Calculated properties

compound & symmetry & case & method & remark & E$_{form}$ [eV] \\
\hline
orthorhombic PBr$_5$ (phosphorus pentabromide) & Pbcm & neutral Br monovacancy (VBr) (site 1 of 4), 48-atom cell, Br-rich & TM & doubtful: it includes the strain energy of another functional's geometry & 1.73 \\
trigonal Cd$_4$Hg$_2$S$_5$Se & P3m1 & neutral interstitial Ne (Ne$_\text{i}$), 36-atom cell, from the pure elements & optB86b-vdW & doubtful: it includes the strain energy of another functional's geometry & 0.60 \\
rhombohedral Y$_8$GeAs$_3$Te$_3$ & R$\bar{3}$m & neutral interstitial C (C$_\text{i}$), 30-atom cell, from the pure elements & PBEsol & - & -0.22 \\
TaOI2 & - & neutral I vacancy (site 1 of 2) in a sheet, 32-atom cell, from the pure elements & MACE-MPA-0 (machine-learned potential) & - & 1.59 \\
tetragonal Al$_2$S$_3$ (aluminium sulphide) & I4$_1$md & neutral Al monovacancy (VAl), 40-atom cell, S-rich & HSE06 & - & 2.02 \\
orthorhombic SnClBr & Pnma & neutral antisite Br on the Cl sublattice (BrCl), 24-atom cell, from the pure elements & rVV10 & - & 0.35 \\
hexagonal NbPdGe & P$\bar{6}$2m & neutral antisite Nb on the Ge sublattice (NbGe) (next to 3 Nb and 6 Pd), 27-atom cell, from the pure elements & MS-PBEl & doubtful: it includes the strain energy of another functional's geometry & 2.47 \\
cubic Cu$_3$In$_7$ & Im$\bar{3}$m & neutral antisite In on the Cu sublattice (InCu), 40-atom cell, Cu-rich & PBEsol & - & 0.84 \\
trigonal SiP (silicon phosphide) & P$\bar{3}$m1 & neutral P monovacancy (VP), 36-atom cell, P-rich & PET-OMat-S+D3(BJ) (machine-learned potential) & - & 2.44 \\
monoclinic In$_5$Ga$_3$As$_8$ & Pm & neutral native In interstitial (In$_\text{i}$), 32-atom cell, from the pure elements & WC & doubtful: it includes the strain energy of another functional's geometry & 2.83 \\
orthorhombic CdSnO$_2$ & Pmm2 & neutral Cd monovacancy (VCd) (site 1 of 2), 24-atom cell, from the pure elements & HSE06+D3(BJ) & doubtful: it includes the strain energy of another functional's geometry & 2.74 \\
cubic V$_7$Ru & Im$\bar{3}$m & neutral Ru monovacancy (v$_\text{Ru}$), 32-atom cell, Ru-rich & r2SCAN & - & 4.62 \\
orthorhombic V$_{15}$Co & Cmmm & neutral vanadium monovacancy (v$_\text{V}$) (site 4 of 7), 32-atom cell, Co-rich & PET-OMat-S (machine-learned potential) & - & 2.59 \\
monoclinic Ta$_3$WS$_7$Se & Cm & neutral native S interstitial (S$_\text{i}$), 36-atom cell, from the pure elements & r2SCAN+rVV10 & - & 1.60 \\
monoclinic Cs$_4$HCl$_2$Br & P2/m & neutral Cs monovacancy (VCs) (next to 2 Br, 3 Cl and 1 H), 32-atom cell, from the pure elements & PBEsol & - & 3.24 \\
trigonal In$_3$Se$_2$S & P3m1 & neutral In monovacancy (VIn) (site 1 of 6), 36-atom cell, from the pure elements & r2SCAN+D3(BJ)-ATM & - & 3.24 \\
Sr4Zr4O11 & P1 & neutral Sr vacancy (site 1 of 4), 38-atom cell, from the pure elements & r2SCAN+D3(BJ) & doubtful: it includes the strain energy of another functional's geometry & 2.62 \\
monoclinic Cd$_3$In$_2$GeO$_8$ & Cm & neutral antisite Cd on the In sublattice (CdIn) (6-fold site), 28-atom cell, from the pure elements & MACE-MPA-0 (machine-learned potential) & - & 2.38 \\
monoclinic La$_6$CN$_2$O$_3$ & C2/m & neutral native La interstitial (La$_\text{i}$), 36-atom cell, from the pure elements & PET-MAD-S 1.6 (machine-learned potential) & - & 6.36 \\
orthorhombic Pb$_5$S$_2$Se$_3$ & Immm & neutral Se monovacancy (VSe) (site 1 of 2), 30-atom cell, from the pure elements & PBEsol & - & 2.12 \\
rhombohedral CsLaSTe & R3m & neutral Te monovacancy (VTe), 28-atom cell, from the pure elements & vdW-DF-C09 & doubtful: it includes the strain energy of another functional's geometry & 4.32 \\
cubic W$_6$IrCo & Pm$\bar{3}$ & neutral antisite Co on the Ir sublattice (CoIr), 32-atom cell, from the pure elements & r2SCAN & - & 0.63 \\
Rb2NaInF6 & Fm-3m & neutral Li interstitial, 30-atom cell, from the pure elements & r2SCAN+D3(BJ)-ATM & doubtful: it includes the strain energy of another functional's geometry & 0.75 \\
tetragonal Zr$_{12}$AgAl$_3$ & P4/mmm & neutral Zr monovacancy (VZr) (site 2 of 5), 32-atom cell, from the pure elements & PBEsol & - & 2.13 \\
orthorhombic Nb$_8$Al & Fmmm & neutral antisite Nb on the Al sublattice (NbAl), 36-atom cell, Al-rich & PET-OMAD-S (machine-learned potential) & - & 0.02 \\
rhombohedral In$_5$Ga$_2$As$_7$ & R3m & neutral As monovacancy (VAs) (site 3 of 7), 42-atom cell, from the pure elements & HSE06 & doubtful: it includes the strain energy of another functional's geometry & 2.97 \\
padmaite (PdBiSe) & - & neutral interstitial H (H$_\text{i}$), 24-atom cell, from the pure elements & MACE-MPA-0 (machine-learned potential) & - & 0.43 \\
trigonal Hf$_2$Pt$_2$S$_3$Se$_5$ & P3m1 & neutral interstitial O (O$_\text{i}$), 48-atom cell, from the pure elements & r2SCAN & doubtful: it includes the strain energy of another functional's geometry & -1.33 \\
rhombohedral Si$_4$GeSn$_3$ & R3 & neutral Si monovacancy (VSi) (next to 1 Ge and 3 Sn), 32-atom cell, from the pure elements & SCAN & doubtful: it includes the strain energy of another functional's geometry & 0.48 \\
orthorhombic PbHgZn$_2$Te$_4$ & Pmm2 & neutral antisite Hg on the Pb sublattice (HgPb), 32-atom cell, from the pure elements & r2SCAN & - & 0.00 \\
Pd8InAl2 & P-1 & neutral Pd vacancy (next to 1 Al, 2 In and 9 Pd), 33-atom cell, from the pure elements & HSE06 & doubtful: it includes the strain energy of another functional's geometry & 1.63 \\
In2Al5As4Sb3 & Cm & neutral In vacancy (next to 3 As and 1 Sb), 42-atom cell, from the pure elements & PBEsol & doubtful & 0.94 \\